| Formula | Case | Functional | Remark | Isotropic ⁶⁹Ga hyperfine interaction A_iso [MHz] | ⁶⁹Ga principal HFCC (smallest in magnitude) [MHz] | ⁶⁹Ga hyperfine coupling Ayy (intermediate-magnitude principal value) [MHz] | Principal ⁶⁹Ga hyperfine coupling constant of largest magnitude [MHz] |
|---|---|---|---|---|---|---|---|
| amorphous InGaZnO4 generated with a cooling rate of 3 K/ps | Ga atom (neighbours O at 1.78, 1.80 and 1.81 Å; nearest metal Ga at 2.58 Å; 1.83 Å from the defect) at an O vacancy (charge +1; the missing O was bonded to 3 Ga; nearest metals Ga at 1.8 Å, Ga at 2.0 Å, Ga at 2.4 Å, Ga at 2.8 Å and Zn at 3.4 Å) | r2SCAN meta-GGA | not checked against measurements; a learned potential made the glass; this method's Ga and In couplings were 30 to 70% too small in two measured radicals; the isotropic part lacks core polarization; this form is never the stable one in HSE06 | 148 | 98.0 | 108 | 239 |
| am-Ga2O3 | Ga atom (neighbours O at 1.84, 1.85, 1.86 and 1.95 Å; nearest metal Ga at 2.94 Å; 2.07 Å from the defect) at an O vacancy (charge +1; the missing O was bonded to 4 Ga; nearest metals Ga at 1.7 Å, Ga at 2.1 Å, Ga at 2.2 Å, Ga at 2.3 Å and Ga at 3.3 Å) | HSE06 on r2SCAN geometries | not checked against measurements; a learned potential made the glass; this method's Ga and In couplings were 30 to 70% too small in two measured radicals; the isotropic part lacks core polarization; this form is never the stable one in HSE06 | 122 | 109 | 111 | 146 |
| non-crystalline In–Ga–Zn oxide with [In]:[Ga]:[Zn] = 1:4:1 | Ga atom (neighbours O at 1.88, 1.89 and 1.93 Å; nearest metal Zn at 2.98 Å; 1.85 Å from the defect) with the most spin in its sphere at an O vacancy (charge +1; the missing O was bonded to 1 In and 3 Ga; nearest metals Ga at 1.8 Å, Ga at 2.1 Å, Ga at 2.5 Å, In at 2.5 Å and Ga at 3.2 Å) | r2SCAN meta-GGA | not checked against measurements; a learned potential made the glass; this method's Ga and In couplings were 30 to 70% too small in two measured radicals; the isotropic part lacks core polarization; this form is never the stable one in HSE06 | 3405 | 3325 | 3327 | 3563 |
| amorphous In-Ga-Zn oxide (In:Ga:Zn = 1:2:1) | Ga atom (neighbours O at 1.82, 1.83 and 1.87 Å; nearest metal Ga at 2.95 Å; 1.88 Å from the defect) at an O vacancy (charge +1; the missing O was bonded to 3 Ga; nearest metals Ga at 1.7 Å, Ga at 1.9 Å, Ga at 2.6 Å, Ga at 3.4 Å and Zn at 3.4 Å) | HSE06 on r2SCAN geometries | not checked against measurements; a learned potential made the glass; this method's Ga and In couplings were 30 to 70% too small in two measured radicals; the isotropic part lacks core polarization; this form is never the stable one in HSE06 | 1000 | 945 | 948 | 1107 |
| amorphous ternary oxide containing gallium and zinc in a mole ratio of 2 to 1 | Ga atom (neighbours O at 1.81, 1.83 and 1.90 Å; nearest metal Ga at 3.06 Å; 2.05 Å from the defect) with the most spin in its sphere at an O vacancy holding one H (charge 0; as H on metal; the missing O was bonded to 3 Ga; nearest metals Ga at 1.6 Å, Ga at 2.1 Å, Ga at 2.1 Å, Zn at 3.4 Å and Ga at 3.5 Å) | HSE06 on r2SCAN geometries | not checked against measurements; a learned potential made the glass; this method's Ga and In couplings were 30 to 70% too small in two measured radicals; the isotropic part lacks core polarization; this form is never the stable one in HSE06 | 1052 | 999 | 1001 | 1156 |
| amorphous Ga-Zn oxide (Ga:Zn = 5:1) | Ga atom (neighbours O at 1.81, 1.86, 1.87 and 1.89 Å; nearest metal Ga at 3.09 Å; 5.15 Å from the defect) at an O vacancy holding one H (charge 0; as H on metal; the missing O was bonded to 2 Ga and 1 Zn; nearest metals Ga at 1.6 Å, Ga at 1.8 Å, Zn at 2.2 Å, Ga at 2.9 Å and Ga at 3.1 Å) | r2SCAN meta-GGA | not checked against measurements; a learned potential made the glass; it may ionize in a larger cell; this method's Ga and In couplings were 30 to 70% too small in two measured radicals; the isotropic part lacks core polarization; this form is never the stable one in HSE06 | 180 | 177 | 178 | 184 |
| amorphous ternary oxide containing gallium and zinc in a mole ratio of 1 to 1 | Ga atom (neighbours O at 1.86, 1.88 and 1.94 Å; nearest metal Zn at 2.77 Å; 3.88 Å from the defect) with the most spin in its sphere at an O vacancy holding one H (charge 0; as H on metal; the missing O was bonded to 1 Ga and 3 Zn; nearest metals Zn at 2.0 Å, Zn at 2.0 Å, Ga at 2.0 Å, Zn at 2.1 Å and Zn at 3.6 Å) | r2SCAN meta-GGA | not checked against measurements; a learned potential made the glass; this method's Ga and In couplings were 30 to 70% too small in two measured radicals; the isotropic part lacks core polarization; this form is never the stable one in HSE06 | 1954 | 1890 | 1895 | 2078 |
| amorphous ternary oxide containing indium and gallium in a mole ratio of 1 to 5 | Ga atom (neighbours O at 1.80, 1.84 and 1.91 Å; nearest metal Ga at 2.77 Å; 1.78 Å from the defect) with the most spin in its sphere at an O vacancy (charge +1; the missing O was bonded to 3 Ga; nearest metals Ga at 1.7 Å, Ga at 1.8 Å, Ga at 2.3 Å, Ga at 2.7 Å and Ga at 3.4 Å) | HSE06 on r2SCAN geometries | not checked against measurements; a learned potential made the glass; the structure isn't a minimum in HSE06; this method's Ga and In couplings were 30 to 70% too small in two measured radicals; the isotropic part lacks core polarization; this form is never the stable one in HSE06 | 1391 | 1333 | 1336 | 1503 |
| amorphous ternary oxide containing indium and gallium in a mole ratio of 1 to 2 | Ga atom (neighbours O at 1.81, 1.85 and 1.89 Å; nearest metal Ga at 2.86 Å; 1.91 Å from the defect) with the most spin in its sphere at an O vacancy (charge +1; the missing O was bonded to 2 In and 1 Ga; nearest metals Ga at 1.9 Å, In at 2.1 Å, In at 2.7 Å, Ga at 3.5 Å and Ga at 3.5 Å) | r2SCAN meta-GGA | not checked against measurements; a learned potential made the glass; this method's Ga and In couplings were 30 to 70% too small in two measured radicals; the isotropic part lacks core polarization; this form is never the stable one in HSE06 | 1261 | 1201 | 1202 | 1381 |
| amorphous In-Ga-Zn oxide (In:Ga:Zn = 1:1:4) | Ga atom (neighbours O at 1.84, 1.90 and 1.94 Å; nearest metal Zn at 2.76 Å; 1.66 Å from the defect) with the most spin in its sphere at an O vacancy (charge +1; the missing O was bonded to 1 Ga and 3 Zn; nearest metals Ga at 1.7 Å, Zn at 1.7 Å, Zn at 2.2 Å, Zn at 2.6 Å and Zn at 2.9 Å) | r2SCAN meta-GGA | not checked against measurements; a learned potential made the glass; this method's Ga and In couplings were 30 to 70% too small in two measured radicals; the isotropic part lacks core polarization; this form is never the stable one in HSE06 | 2328 | 2251 | 2253 | 2481 |
| amorphous ternary oxide containing gallium and zinc in a mole ratio of 1 to 2 | Ga atom (neighbours O at 1.83, 1.85, 1.87 and 1.87 Å; nearest metal Zn at 2.82 Å; 4.46 Å from the defect) at an O vacancy (charge +1; the missing O was bonded to 1 Ga and 3 Zn; nearest metals Ga at 1.6 Å, Zn at 2.0 Å, Zn at 2.2 Å, Zn at 2.3 Å and Zn at 3.2 Å) | r2SCAN meta-GGA | not checked against measurements; a learned potential made the glass; this method's Ga and In couplings were 30 to 70% too small in two measured radicals; the isotropic part lacks core polarization; this form is never the stable one in HSE06 | 79.8 | 76.7 | 76.9 | 85.8 |